Task: estimate the HSE06 with spin-orbit coupling result for RbZn₄As₃ (space group P6̄m2).
Answer: difference between the direct and fundamental band gaps (HSE06+SOC) 0.04 eV and SOC-induced band gap narrowing (HSE06) 0.11 eV